crystal, symmetry, system, functional, remark, isotropic ¹³⁹La hyperfine coupling a [MHz], axial ¹³⁹La hyperfine coupling b (A∥ = a + 2b) [MHz]
hexagonal La2O3, "P-3m1, No. 164", "complex formed by La-site Zr and the O vacancy, charge +2, spin 1/2, on the O site with 4 La at a mean 2.39 Å, about C3v symmetry, nucleus: La with 7 O at 2.35 to 2.93 Å, 3.82 Å from the atom with the most spin, mean of 6 alike", DD-PBE0 on HSE06 geometries, "hardly checked against measurements for such a metal; the orbital term is left out, and may be large; the isotropic part lacks core polarization", 10.9, 0.28